Calculated properties

When Hf3Au (space group Pm-3n) is calculated with DFT (r2SCAN), the atomic volume is 20.1 Å3/atom.
When Ba₃O₉Sn₂Ti (space group P3̄m1, trigonal) is calculated with DFT (r2SCAN), the atomic volume is 13.6 Å3/atom.
When F₆NaRh (space group R3̄, rhombohedral) is calculated with DFT (r2SCAN) (remark: doubtful: two programs disagree under PBEsol), the atomic volume is 14.0 Å3/atom.
We ran r2SCAN-L on MgCaS2 (space group R-3m) and found that its atomic volume is 19.9 Å3/atom.
When GaTa (space group P2₁/m, monoclinic) is calculated with DFT-PBEsol, the atomic volume is 16.0 Å3/atom.
We ran DFT-PBEsol on OSe₅Zn₆ (space group P31m, trigonal) and found that its atomic volume is 20.2 Å3/atom.
When methane (CH₄) (space group I4̄3m, cubic) (pressurized to 2 GPa) is calculated with PBEsol+D3(BJ), the atomic volume is 7.0 Å3/atom.
We ran BEEF-vdW on discandium carbide (Sc₂C) (space group P6₃mc, hexagonal) and found that its atomic volume is 17.9 Å3/atom.